DFT results

Q: What does WC give for ordered Ta0.5Nb0.5Si0.75Ge0.25 (Pm) (-1.5% biaxial strain parallel to (001))?
A: The density of states within about 0.2 eV of the Fermi energy is 0.365 states/eV per atom.

Q: What does PBEsol give for VMo3N4 (P-3m1) (+2% biaxial strain parallel to (0001))?
A: The density of states within about 0.2 eV of the Fermi energy is 0.436 states/eV per atom, the strain-induced change in total energy is 15.75 meV per atom and the mean in-plane stress (negative in compression) is 13.11 GPa.

Q: What does PW91 give for Au2Ge2Se5 (P-3m1) (remark: doubtful)?
A: The density of states within about 0.2 eV of the Fermi energy is 0.470 states/eV per atom.

Task: estimate the PBE result for ZrSe2 (Fm-3m) (remark: doubtful).
Answer: density of states within about 0.2 eV of the Fermi energy 0.481 states/eV per atom

Task: estimate the PBEsol result for RuNiSi4 (R-3m) (4 GPa).
Answer: density of states within about 0.2 eV of the Fermi energy 0.339 states/eV per atom

Q: What does PBE give for HfCoSi4 (Amm2)?
A: The density of states within about 0.2 eV of the Fermi energy is 0.514 states/eV per atom.

Q: What does PBEsol give for TiSi2C3 (P3m1) (10 GPa)?
A: The density of states within about 0.2 eV of the Fermi energy is 0.327 states/eV per atom.

Task: estimate the LDA result for NbReSe2Te2 (P3m1).
Answer: density of states within about 0.2 eV of the Fermi energy 0.796 states/eV per atom